Calculated properties

With r2SCAN, we obtain for AuAgTa6 (Pm-3, cubic) a magnetic moment of 0.09 μB per atom.
Calculations on Mn2MgAs2 (P-3m1, trigonal) with r2SCAN yield a magnetic moment of 0.00 μB per atom.
With r2SCAN+rVV10, we obtain for In2ZnGeAs4 (I-42m, tetragonal) a magnetic moment of 0.00 μB per atom.
With r2SCAN, we obtain for antiperovskite Pr3InN (Pm-3m) (remark: 4f moments left out) a magnetic moment of 0.00 μB per atom.
With r2SCAN, we obtain for ThCr2Si2-type SrCo2Si2 (I4/mmm) a magnetic moment of 0.00 μB per atom.
Calculations on orthorhombic InS with r2SCAN+rVV10 yield a magnetic moment of 0.00 μB per atom.
Calculations on MgAl2GeN4 (I-42m) with r2SCAN yield a magnetic moment of 0.00 μB per atom.
With HSE06+D3, we obtain for PbAg2TeSe2 (Cmc2_1, orthorhombic) a magnetic moment of 0.00 μB per atom.
Calculations on AgPd3S4 (Pm-3n) with r2SCAN+rVV10 (remark: the magnetic order is undecided) yield a magnetic moment of 0.04 μB per atom.
Calculations on Ga4MgSr (P6/mmm, hexagonal) with r2SCAN yield a magnetic moment of 0.00 μB per atom.
With r2SCAN, we obtain for Be2Si2AsP3 (C2) a magnetic moment of 0.00 μB per atom.
With r2SCAN, we obtain for Pr2O2S (P-3m1) (remark: 4f moments left out) a magnetic moment of 0.00 μB per atom.
Calculations on InCdSbTe (Pmn2_1, orthorhombic) with r2SCAN yield a magnetic moment of 0.00 μB per atom.
With PBEsol, we obtain for Cu3PtLa2 (Imm2, orthorhombic) a magnetic moment of 0.00 μB per atom.
With r2SCAN, we obtain for Hf3Ca2O8 (C2/m, monoclinic) a magnetic moment of 0.00 μB per atom.
Calculations on Al4RhSr (Pmma, orthorhombic) with r2SCAN+rVV10 yield a magnetic moment of 0.00 μB per atom.
Calculations on IrGeAs (Pmn2_1, orthorhombic) with r2SCAN yield a magnetic moment of 0.00 μB per atom.
Calculations on Mn3Li4O8 (R-3m, rhombohedral) with r2SCAN+U (remark: the magnetic order is undecided) yield a magnetic moment of 0.60 μB per atom.
With r2SCANh, we obtain for Hg2GeSe4 (I-4, tetragonal) a magnetic moment of 0.00 μB per atom.
Calculations on Rb2MgTe2 (Ibam) with r2SCAN+rVV10 yield a magnetic moment of 0.00 μB per atom.
With r2SCAN, we obtain for Sr7GeN6 (Pbcn, orthorhombic) a magnetic moment of 0.00 μB per atom.
Calculations on Sn4GeTe4Se (R3m, rhombohedral) with r2SCANh yield a magnetic moment of 0.00 μB per atom.
With r2SCAN, we obtain for AgPd2La6 (P-31m, trigonal) a magnetic moment of 0.31 μB per atom.
Calculations on SbAs3Se6 (P2_1/m, monoclinic) with r2SCAN+rVV10 yield a magnetic moment of 0.00 μB per atom.
Calculations on rock-salt SnS with r2SCAN yield a magnetic moment of 0.00 μB per atom.
Calculations on GaY2Te (Cmcm, orthorhombic) with HSE06 yield a magnetic moment of 0.00 μB per atom.
With PBEsol, we obtain for Sc3Ge4 (Cmcm) a magnetic moment of 0.00 μB per atom.
Calculations on brownmillerite In2Sr2O5 with r2SCANh yield a magnetic moment of 0.00 μB per atom.
With r2SCAN, we obtain for Bi2Ca (Cmcm, orthorhombic) a magnetic moment of 0.00 μB per atom.
Calculations on PrSn2 (Cmmm) with r2SCAN (remark: 4f moments left out) yield a magnetic moment of 0.00 μB per atom.
Calculations on AlMoO3 (P21/m) with r2SCAN yield a magnetic moment of 0.00 μB per atom.
Calculations on Bi3Y4Te (I4/mmm, tetragonal) with r2SCAN yield a magnetic moment of 0.00 μB per atom.